Simulation summary

Formula, Space group, Case, Theory, Remark, Result
ScPb2SbO6, Fm-3m, under biaxial strain of -0.5% in the (111) plane, SevenNet-l3i5 (machine-learned potential), "doubtful: the cells may differ in a second way, such as a distortion that only some of them made, so their differences needn't come from the stated change", total energy per atom referenced to zero strain 0.191 meV/atom; direction-averaged in-plane stress σ_ip (positive for tension) -1.080 GPa
Hf4TiCN4, R3m, under biaxial strain of -1.5% in the (10-10) plane, SevenNet-0 (machine-learned potential), -, total energy per atom referenced to zero strain 6.212 meV/atom; direction-averaged in-plane stress σ_ip (positive for tension) -5.919 GPa
RhPt2, P-3m1, "+2.25% (0001) biaxial strain, out-of-plane dimension fixed", CHGNet 0.3.0 (machine-learned potential), -, total energy per atom referenced to zero strain 21.22 meV/atom; direction-averaged in-plane stress σ_ip (positive for tension) 9.533 GPa
delafossite silver indium oxide, R-3m, under biaxial strain of +1% in the (0001) plane, PBE+D3(BJ), -, total energy per atom referenced to zero strain 1.659 meV/atom; direction-averaged in-plane stress σ_ip (positive for tension) 1.829 GPa
rocksalt zinc oxide, -, under biaxial strain of -0.8% in the (001) plane, PBE+D3(BJ), -, total energy per atom referenced to zero strain 0.903 meV/atom; direction-averaged in-plane stress σ_ip (positive for tension) -1.845 GPa
WNbCo6, P4/mmm, under biaxial strain of +3.6% in the (001) plane, PET-MAD-S 1.6 (machine-learned potential), -, total energy per atom referenced to zero strain 35.46 meV/atom; direction-averaged in-plane stress σ_ip (positive for tension) 13.01 GPa
Sn5S3Se7, P3m1, under biaxial strain of -1.5% in the (0001) plane, r2SCAN+D3(BJ), -, total energy per atom referenced to zero strain 5.277 meV/atom; direction-averaged in-plane stress σ_ip (positive for tension) -2.239 GPa
GeScBiTe4, I-4m2, +1% [001] uniaxial strain, DFT-PBEsol, -, total energy per atom referenced to zero strain 1.044 meV/atom; axial stress under uniaxial loading (tensile positive) 1.047 GPa
HfZrC2, R-3m, -2% biaxial strain in the (0001) plane, PET-MAD-S 1.6 (machine-learned potential), -, total energy per atom referenced to zero strain 15.17 meV/atom; direction-averaged in-plane stress σ_ip (positive for tension) -9.718 GPa
beta-zinc metaphosphate, -, under biaxial strain of +2% in the (001) plane, DFT-PBEsol, -, total energy per atom referenced to zero strain 2.467 meV/atom; direction-averaged in-plane stress σ_ip (positive for tension) 1.787 GPa
cubic perovskite cesium calcium fluoride, Pm-3m, sheared by +3.38% between the [110] and [001] axes, DFT-PBEsol, -, total energy per atom referenced to zero strain 1.535 meV/atom; shear stress 0.794 GPa
KBSi2O6, P212121, -3% uniaxial strain along [001], DFT-r2SCAN, -, total energy per atom referenced to zero strain 5.123 meV/atom; axial stress under uniaxial loading (tensile positive) -4.423 GPa
TiOsP, P-62m, "-3% (10-10) biaxial strain, out-of-plane dimension fixed", DFT-r2SCAN, doubtful, total energy per atom referenced to zero strain 50.55 meV/atom
In2PAs, P-4m2, +2% biaxial strain in the (100) plane, PET-OMat-S (machine-learned potential), -, total energy per atom referenced to zero strain 7.481 meV/atom; direction-averaged in-plane stress σ_ip (positive for tension) 2.079 GPa
Li8VO6, R-3, under biaxial strain of +2.25% in the (0001) plane, CHGNet 0.3.0 (machine-learned potential), -, total energy per atom referenced to zero strain 4.279 meV/atom; direction-averaged in-plane stress σ_ip (positive for tension) 3.495 GPa
Fe3Ni2, C2/m, under biaxial strain of -1.2% in the (100) plane, CHGNet 0.3.0 (machine-learned potential), doubtful: this method may have relaxed the cell to another structure than the given one, total energy per atom referenced to zero strain 1.929 meV/atom; direction-averaged in-plane stress σ_ip (positive for tension) -1.996 GPa